First-principles data

At the r²SCAN+rVV10 level, hexagonal TaSi₂(0001) on top of tetragonal AlInAs₂(100) [zincblende (110)] (remark: this method failed a lab check: work of separation) shows a separation work of 1.57 J/m^2.

At the r²SCAN+rVV10 level, P-3m1 CaMg2Bi2(0001) on R-3c Al2O3(0001) shows a separation work of 2.15 J/m^2, a shortest interatomic distance across the interface of 2.22 angstrom and an interface dipole (ID) of 1.02 eV.

According to r²SCAN+rVV10, tetragonal IrO₂(101) on top of hexagonal Ru(101̄0), fit 2 has a separation work of 4.15 J/m^2, a shortest interatomic distance across the interface of 2.10 angstrom and a work function of IrO₂ minus that of Ru of 0.630 eV.

According to r²SCAN+rVV10, trigonal Hf₂N₂S(0001) on top of cubic Ge(111) has a separation work of 0.971 J/m^2, a shortest interatomic distance across the interface of 2.03 angstrom and an interface dipole (ID) of -0.464 eV.

According to r²SCAN+rVV10, I4/mmm Ba3In2O6(001) on Pm-3m BaZrO3(100) has a separation work of 2.68 J/m^2, a shortest interatomic distance across the interface of 2.07 angstrom and an interface dipole (ID) of -0.868 eV.

At the r²SCAN+rVV10 level, hexagonal MoC(101̄0) on top of orthorhombic Zn₂SnO₄(010) [spinel (110)] (remark: this method failed a lab check: work of separation) shows a separation work of 2.37 J/m^2.

According to r²SCAN+rVV10, tetragonal NaMgAs(001) on top of tetragonal AlInP₂(100) [zincblende (110)] has a separation work of 0.366 J/m^2, a shortest interatomic distance across the interface of 2.71 angstrom and an interface dipole (ID) of -1.45 eV.

According to r²SCAN+rVV10, tetragonal InBi(001) on top of orthorhombic Ni₂Si(001) has a separation work of 1.63 J/m^2, a shortest interatomic distance across the interface of 2.54 angstrom and a work function of InBi minus that of Ni₂Si of -0.0699 eV.

According to r²SCAN+rVV10, orthorhombic Mo₂C(010) on top of tetragonal Ag₄SiO₄(110) (remark: this method failed a lab check: work of separation) has a separation work of 2.88 J/m^2.

According to r²SCAN+rVV10, hexagonal CdS(101̄0) on top of orthorhombic Ca₂Ge(001) has a separation work of 1.19 J/m^2, a shortest interatomic distance across the interface of 2.57 angstrom and an interface dipole (ID) of 1.57 eV.

At the r²SCAN+rVV10 level, orthorhombic TiSi(001) on top of cubic Bi₂Ru₂O₇(111) shows a separation work of 3.04 J/m^2 and a shortest interatomic distance across the interface of 1.69 angstrom.

According to r²SCAN+rVV10, hexagonal Ti₂AlC(0001) on top of cubic Ti₃AlC(111) has a separation work of 5.82 J/m^2, a shortest interatomic distance across the interface of 2.13 angstrom and a work function of Ti₂AlC minus that of Ti₃AlC of -0.681 eV.

At the r²SCAN+rVV10 level, Cmcm HfGe2(010) on Cmcm ZrGe2(010), fit 2 shows a separation work of 3.62 J/m^2, a shortest interatomic distance across the interface of 2.86 angstrom and a work function of HfGe₂ minus that of ZrGe₂ of -1.46 eV.

At the r²SCAN+rVV10 level, tetragonal AgLaOS(102) on top of tetragonal CuAlTe₂(001) shows a separation work of 0.280 J/m^2 and an interface dipole (ID) of -0.0319 eV.

According to r²SCAN+rVV10, cubic ZnS(110) on top of orthorhombic GdAlO₃(001) has a separation work of 1.44 J/m^2, a shortest interatomic distance across the interface of 2.00 angstrom and an interface dipole (ID) of 0.926 eV.

According to r²SCAN+rVV10, monoclinic Cu₂SnS₃(010) on top of cubic GaP(110) has a separation work of 1.73 J/m^2, a shortest interatomic distance across the interface of 2.23 angstrom and an interface dipole (ID) of 0.383 eV.

According to r²SCAN+rVV10, monoclinic Bi₂Ti₄O₁₁(201̄) on top of trigonal HfS₂(0001) has a separation work of 0.264 J/m^2, a shortest interatomic distance across the interface of 3.08 angstrom and an interface dipole (ID) of 0.137 eV.

At the r²SCAN+rVV10 level, the Ag(001)–Nb₂C(0001) interface shows an ideal work of separation (W_sep) of 3.10 J/m^2, an adhesion work (no more than twice the surface energy of the metal) of 2.59 J/m^2, a Young–Dupré contact angle of 0 ° and an interfacial distance of 2.34 angstrom.

According to r²SCAN+rVV10, Fm-3m Ir2P(110) on R-3m Ba3V2O8(01-12) (remark: this method failed a lab check: work of separation) has a separation work of 0.938 J/m^2.

According to r²SCAN+rVV10, P63/mmc BN(0001) on Fd-3m Ag2MoO4(111), fit 2 has a separation work of 0.438 J/m^2, a shortest interatomic distance across the interface of 2.45 angstrom and an interface dipole (ID) of -1.29 eV.

At the r²SCAN+rVV10 level, hexagonal Ti₂GaC(0001) on top of cubic TiN(100) shows a separation work of 3.05 J/m^2, a shortest interatomic distance across the interface of 2.12 angstrom and a work function of Ti₂GaC minus that of TiN of 1.97 eV.

According to r²SCAN+rVV10, cubic NdS(100) on top of hexagonal Ta₂AlC(0001) has a separation work of 2.07 J/m^2, a shortest interatomic distance across the interface of 2.61 angstrom and a work function of NdS minus that of Ta₂AlC of -2.83 eV.

According to r²SCAN+rVV10, orthorhombic ZnCl₂(010) on top of tetragonal CuGaS₂(110) has a separation work of 0.661 J/m^2, a shortest interatomic distance across the interface of 2.24 angstrom and an interface dipole (ID) of 0.405 eV.

At the r²SCAN+rVV10 level, cubic YSe(100) on top of cubic TiN(100), fit 2 shows a separation work of 1.31 J/m^2, a shortest interatomic distance across the interface of 2.41 angstrom and a work function of YSe minus that of TiN of -0.266 eV.